According to r²SCAN+rVV10, a surface Mo atom (bonded to 10 Mo, and to Cl and Si of the adsorbate; 0.2 Å above the adsorbate-free surface's top heavy atom; one of 2 alike) beside reacted SiCl4 (split into ClSi (on Mo) and 3 × Cl (on Mo)) on clean Mo(110) (surface concentration Γ = 0.89 nm⁻²) (remark: other products may be lower) has a shortest Mo–Mo bond length of 2.68 Å, a largest bonded Mo–Mo distance of 3.23 Å, a Mo(surface)-Cl(adsorbate) bond distance of 2.62 Å and a Mo(surface)-Si(adsorbate) bond distance of 2.69 Å.